DFT results

Cl3 K1 Mn1(100) surface in P4/mbm, #127 (thickness t = 10.3 Å) was studied in TPSS (remark: not the ground state), where its calculated band gap equals 1.51 eV.

Al8 As12 Ga3 In1 in Cm, #8 was studied in HSE06 (remark: doubtful), where its mean electron mass equals 0.32 m_e.

Within HISS, a nanosheet of Ge1 O1 in Pmn2₁, #31 (2 ML) is found to have a calculated smallest direct gap of 3.571 eV.

N1 O1 Sb1 Th2 in I4̄m2, #119 was studied in HSE06, where its calculated band gap equals 1.01 eV.

Mn2Fe5Co in I4mm was studied in PBEsol (remark: without LO-TO splitting), where its top optical phonon equals 312 cm-1.

The (010) surface of CsVO3 in Pbcm (12.1 Å film) was studied in r2SCAN, where its ionization energy equals 6.19 eV.

Within r2SCAN, a (100) film of Fe2Pt2Ni5 (about 12 Å thick (on the ordered crystal's own axes)) is found to have a work function of 4.81 eV.

Ag substituting for Ni in K3NiO2 in P41212 (1 in 4) was studied in PBEsol (remark: doubtful), where its calculated widest gap near the Fermi level equals 0.835 eV.

Within r2SCAN, a neutral vacancy on the N sublattice (next to 6 V) in C3 N3 V2 Zr4 in P3m1, #156 (36-atom host supercell) is found to have a mean outward shift of the defect site's first shell of neighbours of 0.251 Å and a largest shift of a host atom of 0.328 Å.

As1 B2 P1 in Cm, #8 (biaxially strained by +1.2% in the (101̄0) plane ({211} in cubic notation)) was studied in HSE06, where its calculated widest gap near the Fermi level equals 1.597 eV and its calculated gap between filled and empty levels equals 1.597 eV.

Within r2SCAN, Ga1 In3 N6 Sc2(100) surface in C2/m, #12 (thickness t = 4.8 Å) is found to have a mean distance to the nearest neighbour of 2.128 Å, a distance between the film's outermost nuclei of 3.483 Å and a shortest distance between two atoms of 2.047 Å.

Au1 Y3 Zn2(112̄0) surface in P3̄m1, #164 (thickness t = 10.0 Å) was studied in r2SCAN, where its density of states within about 0.2 eV of the Fermi level equals 0.640 states/eV per atom.